Computed values

DFT-PBEsol gives Ag3AuSe2 in R32 an electronic DOS in a window of about ±0.4 eV centered on the Fermi energy of 0.096 states/eV per atom.